Simulation summary

HSE predicts that Li2Tl2STe3 (C2) has a shortest distance from Tl to its first shell of neighbours of 2.592 Å and a longest distance from Tl to its first shell of neighbours of 2.853 Å.